| Formula | Space group | System | Theory | Calculated band-gap energy [eV] |
|---|---|---|---|---|
| O11Pb12SiZr36 | P2/m, no. 10 | spin-paired calculation | r²SCAN | 0.00 |